fluorinated m-HfO<sub>2</sub>(-111) with 18.3 F/nm², reaction Hf* + 4 F* + 4 HCOOH(g) → Hf vacancy + Hf(HCOO)4(g) + 4 HF(g) at a top Hf atom (originally bonded to 6 F; already out on the surface, 6.3 Å from its lattice site), in a rebuilt form of the surface, 1.31 nm² cell | HSE06-D3(BJ)//r2SCAN+rVV10 (remark: r2SCAN+rVV10 missed its lab check on which materials etch; the last uptake includes an O atom's return to its site; the surface has many rebuilt forms, and lower ones may exist; the surface is metastable, as it has a lower form) | overall reaction energy, normalized per atom removed 3.20 eV